Simulation summary

hybrid DFT (HSE06) gives Na3LaAs2 (P-3m1) a calculated smallest direct gap of 2.062 eV and a median energy of the optical transitions of 3.758 eV.
hybrid DFT (HSE06) predicts that Sr2BiAsO2Te3 (Cm) (at the lattice parameters of Sr2BiSbO2Te3) has a calculated smallest direct gap of 1.493 eV.